Simulation summary

gas-phase protolysis Pt(MeCp)(CH3)(NH2)2 + NH3 → Pt(MeCp)(NH2)3 + CH4 | ωB97X-D3(BJ) | ΔS‡(298 K, 1 bar) relative to separated reactants on the singlet surface: -158.2 J/(mol K) | change in zero-point energy on going from the free reactants to the singlet transition state: -4.2 kJ/mol
gas-phase protonolysis Ni(acac)2 + HI → Ni(acac)I + Hacac, Hacac: acetylacetone (enol), acac: acetylacetonate | ωB97X-D3(BJ) (ωB97X-V for some structures) (remark: a ground state's spin is unsure) | ΔS_act at 298 K and 1 bar (triplet PES, separated reactants as reference): -137.8 J/(mol K) | ΔZPE‡ relative to separated reactants (triplet path): -0.9 kJ/mol
gas-phase reaction MoCl₅ + PH₃ → Mo(PH₂)Cl₄ + HCl | ωB97X-D3(BJ) | entropy change from separated reactants to the transition state on the doublet potential energy surface at 298 K and 1 bar: -157.9 J/(mol K) | ZPVE term in the enthalpy barrier for the doublet channel with respect to infinitely separated reactants: -1.1 kJ/mol
gas-phase reaction between SiCl(CH₃)₃ and atomic Cl yielding SiCl(CH₂)(CH₃)₂ and HCl by abstraction | ωB97X-D3(BJ) | entropy change from separated reactants to the transition state on the doublet potential energy surface at 298 K and 1 bar: -109.8 J/(mol K) | ZPVE term in the enthalpy barrier for the doublet channel with respect to infinitely separated reactants: -18.2 kJ/mol
PtF₆ + (CH₃)₃CNH₂ → Pt((CH₃)₃CNH)F₅ + HF (protonolysis, gas phase) | ωB97X-D3(BJ) | ΔS_act at 298 K and 1 bar (triplet PES, separated reactants as reference): -137.2 J/(mol K) | ΔZPE‡ relative to separated reactants (triplet path): -6.7 kJ/mol
exchange reaction RhH(CO)₄(g) + Ga(CH₃)₃(g) → Rh(CH₃)(CO)₄(g) + GaH(CH₃)₂(g) | ωB97X-D3(BJ) | ΔS‡(298 K, 1 bar) relative to separated reactants on the singlet surface: -182.9 J/(mol K) | change in zero-point energy on going from the free reactants to the singlet transition state: 1.9 kJ/mol
gas-phase ligand exchange Mo(CH2CHCH2)Cp(CO)2 + SiH3N(CH3)2 → Mo(N(CH3)2)Cp(CO)2 + SiH3CH2CHCH2 | ωB97X-D3(BJ) | ΔS‡(298 K, 1 bar) relative to separated reactants on the singlet surface: -222.2 J/(mol K) | change in zero-point energy on going from the free reactants to the singlet transition state: 8.2 kJ/mol
gas-phase reaction MoO₂(CH₃O)Cl + CH₃OH → MoO₂(CH₃O)₂ + HCl | ωB97X-D3(BJ) | ΔS‡(298 K, 1 bar) relative to separated reactants on the singlet surface: -173.4 J/(mol K) | change in zero-point energy on going from the free reactants to the singlet transition state: -8.6 kJ/mol
gas-phase addition MoO2Br2 + SiCl(CH3)3 → MoO(Si(CH3)3(O))Br2Cl | ωB97X-D3(BJ) | ΔS‡(298 K, 1 bar) relative to separated reactants on the singlet surface: -179.8 J/(mol K) | change in zero-point energy on going from the free reactants to the singlet transition state: 2.8 kJ/mol
gas-phase ligand transfer SiH₂F₂ + SiH₄ → SiH₃F + SiH₃F | ωB97X-D3(BJ) | ΔS‡(298 K, 1 bar) relative to separated reactants on the singlet surface: -135.3 J/(mol K) | change in zero-point energy on going from the free reactants to the singlet transition state: 8.0 kJ/mol
the gas-phase oxidative addition RhCl(PF3) + CH3OH → RhH(CH3O)Cl(PF3) | ωB97X-D3(BJ) | ΔS_act at 298 K and 1 bar (triplet PES, separated reactants as reference): -144.1 J/(mol K) | ΔZPE‡ relative to separated reactants (triplet path): -10.9 kJ/mol
gas-phase reaction Mo(CO)5 + Si(OH)3(Si(OH)3) → Mo(Si(OH)3)2(CO)5, second reactant: a molecular model of an oxygen vacancy, which is an Si-Si bond; surface modeled: silica | ωB97X-D3(BJ) (ωB97X-V for some structures) | ΔS‡(298 K, 1 bar) relative to separated reactants on the singlet surface: -200.6 J/(mol K) | change in zero-point energy on going from the free reactants to the singlet transition state: 4.4 kJ/mol
vapor-phase protonolysis (C5H5)Ru(CO)2Et + HBr → Ru(C₂H₅)Br(CO)₂ + CpH | ωB97X-D3(BJ) | ΔS‡(298 K, 1 bar) relative to separated reactants on the singlet surface: -152.1 J/(mol K) | change in zero-point energy on going from the free reactants to the singlet transition state: 4.0 kJ/mol
gas-phase silylation reaction Zr(N(CH₃)₂)4 + Si₂H₆ → Zr(N(CH₃)₂)3(SiH₃) + SiH₃N(CH₃)₂ | ωB97X-D3(BJ) | ΔS‡(298 K, 1 bar) relative to separated reactants on the singlet surface: -224.2 J/(mol K) | change in zero-point energy on going from the free reactants to the singlet transition state: 17.4 kJ/mol
gas-phase ligand exchange Ti(CH3)2CpCl + Al(CH3)3 → Ti(CH3)3Cp + Al(CH3)2Cl | ωB97X-D3(BJ) | ΔS‡(298 K, 1 bar) relative to separated reactants on the singlet surface: -198.7 J/(mol K) | change in zero-point energy on going from the free reactants to the singlet transition state: 8.4 kJ/mol
gas-phase reaction SiH₂Cl₂ + H₂ → SiH₃Cl + HCl | ωB97X-D3(BJ) | ΔS‡(298 K, 1 bar) relative to separated reactants on the singlet surface: -111.6 J/(mol K) | change in zero-point energy on going from the free reactants to the singlet transition state: 10.9 kJ/mol
exchange reaction Ti(CH₃)Cl₃(g) + Zn(C₂H₅)₂(g) → Ti(C₂H₅)Cl₃(g) + Zn(C₂H₅)(CH₃)(g) | ωB97X-D3(BJ) | ΔS‡(298 K, 1 bar) relative to separated reactants on the singlet surface: -200.8 J/(mol K) | change in zero-point energy on going from the free reactants to the singlet transition state: 8.4 kJ/mol
gas-phase reaction Ta(NH₂)₃Cl₂ + NH₃ → Ta(NH₂)₄Cl + HCl | ωB97X-D3(BJ) | ΔS‡(298 K, 1 bar) relative to separated reactants on the singlet surface: -147.0 J/(mol K) | change in zero-point energy on going from the free reactants to the singlet transition state: -2.6 kJ/mol
gas-phase reaction of CoH(PF₃)₃ with CH₃CH₂I giving the oxidative-addition product CoH(C₂H₅)I(PF₃)₃ | ωB97X-D3(BJ) | ΔS‡(298 K, 1 bar) relative to separated reactants on the singlet surface: -191.1 J/(mol K) | change in zero-point energy on going from the free reactants to the singlet transition state: 1.5 kJ/mol
gas-phase transfer of the allyl ligand from CpNi(allyl) to SiCl(CH₃)₃, yielding CpNiCl and Si(CH₂CHCH₂)(CH₃)₃ | ωB97X-D3(BJ) | ΔS_act at 298 K and 1 bar (triplet PES, separated reactants as reference): -169.8 J/(mol K) | ΔZPE‡ relative to separated reactants (triplet path): 2.2 kJ/mol
gas-phase reaction of RhCl₃ with H₂S giving the oxidative-addition product RhH(SH)Cl₃ | ωB97X-D3(BJ) (remark: a ground state's spin is unsure) | ΔS‡(298 K, 1 bar) relative to separated reactants on the singlet surface: -161.3 J/(mol K) | change in zero-point energy on going from the free reactants to the singlet transition state: 6.6 kJ/mol
gas-phase silylation reaction NiCl₂ + SiH₂Cl₂ → Ni(SiHCl₂)Cl + HCl | ωB97X-D3(BJ) | ΔS_act at 298 K and 1 bar (triplet PES, separated reactants as reference): -140.7 J/(mol K) | ΔZPE‡ relative to separated reactants (triplet path): -5.9 kJ/mol
gas-phase reaction MoH2Cp2 + Si(NH2)4 → MoH(NHSi(NH2)3)Cp2 + H2, second reactant: a molecular model of an amino group; surface modeled: silicon nitride | ωB97X-D3(BJ) | ΔS‡(298 K, 1 bar) relative to separated reactants on the singlet surface: -170.0 J/(mol K) | change in zero-point energy on going from the free reactants to the singlet transition state: -5.9 kJ/mol
gas-phase protolysis Cu(P(CH3)3)Cp + HCOOH → Cu(P(CH3)3)(HCOO) + CpH | ωB97X-D3(BJ) | ΔS‡(298 K, 1 bar) relative to separated reactants on the singlet surface: -146.9 J/(mol K) | change in zero-point energy on going from the free reactants to the singlet transition state: -13.0 kJ/mol
gas-phase abstraction Ru(cod)(CO)3 + O → Ru(cyclo[CH2CH2CHCHCH2CHCHCH])(CO)3 + OH, cod: 1,5-cyclooctadiene | ωB97X-D3(BJ) | ΔS_act at 298 K and 1 bar (triplet PES, separated reactants as reference): -110.9 J/(mol K) | ΔZPE‡ relative to separated reactants (triplet path): -15.5 kJ/mol
gas-phase reaction MoO₂Cl₂ + HBr → MoO₂BrCl + HCl | ωB97X-D3(BJ) | ΔS‡(298 K, 1 bar) relative to separated reactants on the singlet surface: -146.9 J/(mol K) | change in zero-point energy on going from the free reactants to the singlet transition state: -2.5 kJ/mol
the gas-phase protolysis SnHCl3 + H2 → SnH2Cl2 + HCl | ωB97X-D3(BJ) | ΔS‡(298 K, 1 bar) relative to separated reactants on the singlet surface: -102.4 J/(mol K) | change in zero-point energy on going from the free reactants to the singlet transition state: 7.0 kJ/mol
MoBr₄ + CH₃CH(CH₃)OH → Mo(CH₃CH(CH₃)O)Br₃ + HBr (protonolysis, gas phase) | ωB97X-D3(BJ) | ΔS_act at 298 K and 1 bar (triplet PES, separated reactants as reference): -169.9 J/(mol K) | ΔZPE‡ relative to separated reactants (triplet path): -11.2 kJ/mol
the gas-phase protolysis BBr(NH2)2 + NH3 → B(NH2)3 + HBr | ωB97X-D3(BJ) | ΔS‡(298 K, 1 bar) relative to separated reactants on the singlet surface: -144.0 J/(mol K) | change in zero-point energy on going from the free reactants to the singlet transition state: 12.2 kJ/mol
gas-phase reaction Pt(CH₃O)(CH₃)(CO)₂ + CH₃OH → Pt(CH₃O)₂(CO)₂ + CH₄ | ωB97X-D3(BJ) | ΔS‡(298 K, 1 bar) relative to separated reactants on the singlet surface: -163.5 J/(mol K) | change in zero-point energy on going from the free reactants to the singlet transition state: -11.0 kJ/mol
the gas-phase silylation SiF4 + SiH2Cl2 → SiHCl2SiF3 + HF | ωB97X-D3(BJ) | ΔS‡(298 K, 1 bar) relative to separated reactants on the singlet surface: -143.5 J/(mol K) | change in zero-point energy on going from the free reactants to the singlet transition state: -5.1 kJ/mol
gas-phase reaction Mo(N(CH3)2)4 + C6H5OH → Mo(OC6H5)(N(CH3)2)3 + HN(CH3)2, second reactant: a molecular model of a phenolic hydroxyl; surface modeled: an oxidised carbon mask, or a resist | ωB97X-D3(BJ) | ΔS‡(298 K, 1 bar) relative to separated reactants on the singlet surface: -189.6 J/(mol K) | change in zero-point energy on going from the free reactants to the singlet transition state: -2.1 kJ/mol